Simulation summary

Calculations on orthorhombic hafnium tantalum selenide (HfTa3Se8) (Pmmm) with GGA-PBE yield a density of states within about 0.4 eV of the Fermi level of 0.479 states/eV per atom.
With GGA-PBEsol, we obtain for a Zr dopant on an Y site in C15 YIr2 (Fd-3m) (25% Zr substitution) (remark: doubtful: the average over energy may be far from the value at the Fermi level itself, and can even change the other way) a density of states within about 0.4 eV of the Fermi level of 0.734 states/eV per atom.